{"formula": "diffusion of the Si vacancy along the coincidence interface of tetragonal MoSi2(110) with bcc Ta(110)", "case": "matched at 3:7 surface cells, rotated by 24.7°, Ta strained by 1.4% and -3.1%", "xc": "RPBE", "remark": "the same calculation in r2SCAN missed its lab check; an idealized interface", "segregation energy referenced to the identical defect in bulk MoSi2 (negative values favor segregation) [eV]": -0.53}
{"formula": "diffusion of the Mo self-interstitial along the coincidence interface of tetragonal MoSi2(110) with Ti(0001)", "case": "matched at 4:9 surface cells, rotated by 0.1°, Ti strained by 2.8% and 2.5%", "xc": "r2SCAN", "remark": "this method missed its lab check; an idealized interface; metastable, as the host can rebuild around the defect", "segregation energy referenced to the identical defect in bulk MoSi2 (negative values favor segregation) [eV]": -5.61}